{"formula": "RaMn2O3", "sg": "Immm", "xc": "r2SCAN+U", "volume [Å³/atom]": 14.8}
{"formula": "GeMgMnO4", "sg": "Imma, orthorhombic", "xc": "r2SCAN+U", "mean Bader basin volume (Mg) [Å³]": 5.5, "mean Bader basin volume (Mn) [Å³]": 9.4, "mean Bader basin volume (Ge) [Å³]": 6.4, "mean Bader basin volume (O) [Å³]": 13.8}
{"formula": "IrMgNd4", "sg": "F-43m, cubic", "xc": "DFT (r2SCAN)", "permittivity at 633 nm (ε1)": -3.0, "permittivity at 633 nm (ε2)": 21}
{"formula": "CClLa2", "sg": "R-3m, rhombohedral", "xc": "DFT (r2SCAN)", "interband ε2 (0.5 eV)": 2.1, "interband ε2 (0.75 eV)": 3.1, "interband ε2 (1 eV)": 2.6, "interband ε2 (1.25 eV)": 6.0, "interband ε2 (1.5 eV)": 8.6, "interband ε2 (2 eV)": 4.8}